We ran the study of adsorption in HSE06 (starting from r2SCAN's structures) on the (010) surface of NaCu3O2 (space group Ibam) and found that its ΔE_ads(CO) at the HSE06 level is -0.45 eV. When BeO (space group F-43m) is calculated with derived from HSE06, and from the study of self-trapping (r2SCAN, with the carrier's self-interaction removed), with any spin-orbit correction, the calculated energy gap, corrected for any spin-orbit coupling, minus the depth of the self-trapped hole (STH) state measured from the VBM is 6.25 eV. When Ta5Mo4Mn (space group P4/mmm) is calculated with r²SCAN, the magnetic moment per atom is 0.00 μB per atom. We ran HSE on Li2CaO2 (space group P-3m1) and found that its volume is 10.4 Å^3/atom. When Ca3Ni4Ge4(100) (space group I-43m) (spin polarisation off) is calculated with r²SCAN, the surface energy is 1.25 J m⁻². When HgAl2Se4 (space group Fd-3m) is calculated with r²SCAN, the minimum site-exchange energy of two unlike atoms is 0.87 eV. We ran r²SCAN on chalcopyrite CdSnP2 and found that its ε_elec from r2SCAN is 10.70. When it is measured, the electronic permittivity is 10 (chalcopyrite, 300 K, unpolarized, infrared). We ran r²SCAN on a neutral vacancy on the Se sublattice (V_Se) in Sc6SiSe5 (space group C2/m) (Se-rich regime) and found that its formation energy is 4.35 eV. We ran r²SCAN on NiRhGe(210) (space group Pnma) (spin polarisation off) and found that its work function φ is 4.91 eV. We ran r²SCAN on Hf2Al5Ge (space group P4/mmm) and found that its enthalpy of formation is -0.42 eV per atom. When La16Pd15SnSb32(001) (space group I-42m) is calculated with r2SCAN+rVV10, the surface energy is 1.04 J m⁻². We ran r2SCAN+rVV10 on Y5CuPb3 (space group P63/mcm) and found that its calculated density is 7.81 g/cm3, its energy relative to competing phases is 22 meV atom⁻¹, its cohesive energy per atom is 4.57 eV per atom and its density of states at the Fermi level is 0.65 per eV per atom. We ran r²SCAN on ScPtAl2 (space group Cmcm) and found that its enthalpy of formation is -1.05 eV per atom. When AgSb2Te3Cl (space group P21/m) is calculated with r2SCAN+rVV10, the magnetic moment per atom is 0.00 μB per atom. We ran r²SCAN on Mn3Os2Si3 (space group P63/mcm) and found that its enthalpy of formation is -0.22 eV per atom. We ran DD-r2SCANH with spin-orbit coupling on LiMgAlSe3 (space group Cm) and found that its E_g^dir − E_g (DD-r2SCANH) is 0.05 eV. When Pt2MnSi(112) (space group Cmcm) is calculated with r²SCAN, the work function φ is 4.88 eV. When Co2N (space group P4/mmm) is calculated with r²SCAN, the enthalpy of formation is 0.18 eV per atom. We ran r²SCAN on ThMn2Si2 (space group I4/mmm) and found that its calculated density is 7.48 g/cm3, its energy relative to competing phases is -98 meV atom⁻¹, its cohesive energy per atom is 4.98 eV per atom and its density of states at the Fermi level is 0.36 per eV per atom. When C4P2F12 (space group P-1) is calculated with r2SCAN+rVV10, the hole polaron level above the VBM is 0.91 eV and the self-trapped hole (STH) binding energy is 0.333 eV. We ran r²SCAN on stannite-type Cu2ZnSiTe4 and found that its ε_elec from r2SCAN is 11.11. When Lu3NiRh2 (space group P4/mmm) is calculated with r²SCAN, the rigidity modulus is 50 GPa and the elastic modulus is 132 GPa. When NbSe3 (space group P21/m) is calculated with r2SCAN+rVV10, the calculated density is 6.30 g/cm3, the energy relative to competing phases is -23 meV atom⁻¹, the cohesive energy per atom is 4.52 eV per atom and the density of states at the Fermi level is 0.17 per eV per atom. Measurements on NbSe3 (monoclinic, Pm) find a density of 6.406 g/cm³. When TiTa3Nb3 (space group P21/m) is calculated with r²SCAN, the calculated density is 11.53 g/cm3, the energy relative to competing phases is 29 meV atom⁻¹, the cohesive energy per atom is 6.81 eV per atom and the density of states at the Fermi level is 1.46 per eV per atom. When a neutral vacancy on the Ga sublattice (V_Ga) in Sc4Ga2O (space group I4/mmm) is calculated with r²SCAN, the vacancy-induced change in total magnetic moment is 0.00 μB. We ran r2SCAN+U on Mg3MnO4 (space group Cmmm) and found that its B_0 is 165 GPa. When Hf4Fe3Cu (space group P4/mmm) is calculated with r²SCAN, the calculated band-gap energy is 0.00 eV. We ran r2SCAN+rVV10 on ZnAl4As4Se (space group R3m) and found that its calculated density is 4.04 g/cm3, its energy relative to competing phases is 3 meV atom⁻¹ and its cohesive energy per atom is 3.81 eV per atom. When Heusler Au2ZrIn(110) (space group Fm-3m) is calculated with r2SCAN+rVV10, the work function φ is 4.63 eV. We ran r2SCAN+rVV10 on AgIn3As2Te2 (space group C2) and found that its calculated density is 5.78 g/cm3, its energy relative to competing phases is 39 meV atom⁻¹ and its cohesive energy per atom is 3.08 eV per atom. When AlB2-type ScZn2 is calculated with r²SCAN, the B_0 is 86 GPa. We ran r2SCAN+rVV10 on PdGa3(NO2)4(NO3)16(110) (space group C2) (remark: perhaps lowered by a distortion) and found that its surface energy is 0.26 J m⁻².